We ran r2SCAN on HSE06 geometries on a complex of a fluorine interstitial and molybdenum on the indium site in bixbyite indium oxide (charge 0, spin 1, on the In site with 6 O at a mean 2.19 Å, about C1 symmetry, nucleus: In with 6 O at 2.17 to 2.22 Å, 3.39 Å from the atom with the most spin) (remark: the isotropic part lacks core polarization) and found that its isotropic ¹¹⁵In hyperfine coupling a is 139 MHz and its axial ¹¹⁵In hyperfine coupling b (A∥ = a + 2b) is 1.48 MHz.